Calculations on a neutral platinum-site vacancy (V_Pt) in orthorhombic RhPt2Zn intermetallic (No. 65) (32 atoms/cell) with r2SCAN+SOC yield a DOS within ~0.4 eV of EF of 0.761 states/eV per atom.
Calculations on Ta2W3C5 (Amm2) with PBEsol yield a DOS within ~0.4 eV of EF of 0.493 states/eV per atom.